compound, space group, system, method, remark, result
InAgGeSe4, "I-4, no. 82", "V_{Ag}^0, 35-atom supercell, referenced to the pure elements", DFT-HSE06, doubtful: it includes the strain energy of another functional's geometry, formation enthalpy 1.8 eV
AlCu4Y5, "P4/mmm, no. 123", -, PET-OMat-S (machine-learned potential), -, volume 21 A^3/atom